[HSE06] LaAuSO2 in No. 4, -3.6% (001) biaxial strain, out-of-plane dimension fixed: wavenumber of the lowest-lying optical phonon at the Brillouin zone centre (negative if imaginary) = 43.42 cm-1
[r2SCAN] HfPtNiZn in No. 216, +1% (111) biaxial strain: DOS within ~0.2 eV of E_F = 0.531 states/eV per atom, mean Fermi speed = 5.445 10⁵ m/s, E(ε) − E(0) = 2.432 meV atom⁻¹, mean in-plane stress (negative in compression) = 2.574 GPa
[PBEsol] SrLaCu2Sb2 in No. 164: wavenumber of the lowest-lying optical phonon at the Brillouin zone centre (negative if imaginary) = 75.96 cm-1, phonon-induced electrical resistivity parallel to the basal plane at 300 K = 43.51 μΩ-cm, c-axis ρ_e-ph at 300 K = 252.1 μΩ-cm, electron-phonon coupling constant λ = 0.289, electron mean free path (EMFP) at 300 K = 5.482 nm
[PBEsol] LuAgSSe in No. 166: m_h* (harmonic average over directions) = 0.928 m_0
[BEEF-vdW] CdZr2Al in No. 123: bulk modulus = 91 GPa
[r2SCAN] GaAlSSe2 in Cc: cell volume per atom = 24.3 Å3/atom
[PET-OMAD-S (machine-learned potential)] ordered CdS0.25Se0.5Te0.25 in No. 12: cell volume per atom = 22.9 Å3/atom
[PBEsol] WSnO4 in No. 198: wavenumber of the lowest-lying optical phonon at the Brillouin zone centre (negative if imaginary) = 44.85 cm-1